Crystal & Symmetry & Functional & Modulus of elasticity in shear [GPa] & Young's modulus [GPa] \\
\hline
B$_4$Co$_3$Fe & Pm & r2SCAN & 157 & 400 \\
CuRh$_3$Sr$_2$ & R-3m & r2SCAN & 39 & 104 \\